Task: estimate the transition-state theory with Eckart tunneling on r²SCAN-D4//ωB97X-D3(BJ) result for the gas-phase protolysis MoCl5 + HBr → MoBrCl4 + HCl (remark: the same calculation in ωB97M-V missed its lab check on rates).
Answer: log₁₀[k∞(100 °C)/(cm³ molec⁻¹ s⁻¹)] -14.7, log₁₀[k∞(200 °C)/(cm³ molec⁻¹ s⁻¹)] -14.5, log₁₀[k∞(300 °C)/(cm³ molec⁻¹ s⁻¹)] -14.3 and log₁₀[k∞(400 °C)/(cm³ molec⁻¹ s⁻¹)] -14.1

Q: What does transition-state theory with Eckart tunneling on PW6B95-D3(BJ)//ωB97X-D3(BJ) give for the gas-phase protolysis TaH2Cp2F + HF → TaHCp2F2 + H2 (remark: the same calculation in ωB97M-V missed its lab check on rates)?
A: The log₁₀[k∞(100 °C)/(cm³ molec⁻¹ s⁻¹)] is -19.1, the log₁₀[k∞(200 °C)/(cm³ molec⁻¹ s⁻¹)] is -17.9, the log₁₀[k∞(300 °C)/(cm³ molec⁻¹ s⁻¹)] is -17.0 and the log₁₀[k∞(400 °C)/(cm³ molec⁻¹ s⁻¹)] is -16.4.

Q: What does transition-state theory with Eckart tunneling on CCSD(T)//ωB97X-D3(BJ) give for the gas-phase protolysis SiH(CH3)2(NH2) + NH3 → SiH(CH3)(NH2)2 + CH4 (remark: the same calculation in ωB97M-V missed its lab check on rates)?
A: The log₁₀[k∞(100 °C)/(cm³ molec⁻¹ s⁻¹)] is -40.3, the log₁₀[k∞(200 °C)/(cm³ molec⁻¹ s⁻¹)] is -34.8, the log₁₀[k∞(300 °C)/(cm³ molec⁻¹ s⁻¹)] is -31.1 and the log₁₀[k∞(400 °C)/(cm³ molec⁻¹ s⁻¹)] is -28.5.

Task: estimate the transition-state theory with Eckart tunneling on PBE0-D3(BJ)//ωB97X-D3(BJ) result for the bimolecular gas-phase abstraction step GeH₃ + TiF₄ → GeH₃F + TiF₃ (remark: not checked against measurements).
Answer: log₁₀[k∞(100 °C)/(cm³ molec⁻¹ s⁻¹)] -18.2, log₁₀[k∞(200 °C)/(cm³ molec⁻¹ s⁻¹)] -17.0, log₁₀[k∞(300 °C)/(cm³ molec⁻¹ s⁻¹)] -16.2 and log₁₀[k∞(400 °C)/(cm³ molec⁻¹ s⁻¹)] -15.7

Q: What does transition-state theory with Eckart tunneling on ωB97M-V//ωB97X-D3(BJ) give for the gas-phase ligand exchange MoHCp(CO)3 + Zn(C2H5)2 → Mo(C2H5)Cp(CO)3 + ZnH(C2H5) (remark: not checked against measurements; a lower saddle may exist)?
A: The log₁₀[k∞(100 °C)/(cm³ molec⁻¹ s⁻¹)] is -43.2, the log₁₀[k∞(200 °C)/(cm³ molec⁻¹ s⁻¹)] is -37.4, the log₁₀[k∞(300 °C)/(cm³ molec⁻¹ s⁻¹)] is -33.7 and the log₁₀[k∞(400 °C)/(cm³ molec⁻¹ s⁻¹)] is -31.0.

Task: estimate the transition-state theory with Eckart tunneling on r²SCAN-D4//ωB97X-D3(BJ) result for the gas-phase formation of Sn(SiH₃)(CH₃)₃ and SiH₃CH₃ from Sn(CH₃)₄ and Si₂H₆ by silylation (remark: not checked against measurements).
Answer: log₁₀[k∞(100 °C)/(cm³ molec⁻¹ s⁻¹)] -51.0, log₁₀[k∞(200 °C)/(cm³ molec⁻¹ s⁻¹)] -43.3, log₁₀[k∞(300 °C)/(cm³ molec⁻¹ s⁻¹)] -38.3 and log₁₀[k∞(400 °C)/(cm³ molec⁻¹ s⁻¹)] -34.7

Task: estimate the transition-state theory with Eckart tunneling on r²SCAN-D4//ωB97X-D3(BJ) result for the gas-phase ligand exchange SiF₂(CH₃)(N(CH₃)₂) + HF → SiF₃N(CH₃)₂ + CH₄ (remark: the same calculation in ωB97M-V missed its lab check on rates).
Answer: log₁₀[k∞(100 °C)/(cm³ molec⁻¹ s⁻¹)] -29.5, log₁₀[k∞(200 °C)/(cm³ molec⁻¹ s⁻¹)] -26.3, log₁₀[k∞(300 °C)/(cm³ molec⁻¹ s⁻¹)] -24.1 and log₁₀[k∞(400 °C)/(cm³ molec⁻¹ s⁻¹)] -22.6

Task: estimate the transition-state theory with Eckart tunneling on PW6B95-D3(BJ)//ωB97X-D3(BJ) result for the gas-phase protolysis Ni(CH2CHCH2)Cp + CH3CH2OH → Ni(CH3CH2O)Cp + CH3CHCH2 (remark: the same calculation in ωB97M-V missed its lab check on rates; needs a change of spin, so may be far slower; another path, which needs no crossing of spins, may set the rate).
Answer: log10 of the HPL rate coefficient (cm³ molecule⁻¹ s⁻¹) on the triplet PES at 100 °C -22.0, log10 of the HPL rate coefficient (cm³ molecule⁻¹ s⁻¹) on the triplet PES at 200 °C -20.4, log10 of the HPL rate coefficient (cm³ molecule⁻¹ s⁻¹) on the triplet PES at 300 °C -19.4 and log10 of the HPL rate coefficient (cm³ molecule⁻¹ s⁻¹) on the triplet PES at 400 °C -18.5